1. delta-Al3Pd2, pressurized to 3 GPa: r2SCAN (remark: without LO-TO splitting) highest zone-center phonon frequency 351 cm-1
2. Ca2HfSb4Ta (P2/m): HSE06 (remark: without LO-TO splitting) highest zone-center phonon frequency 211 cm-1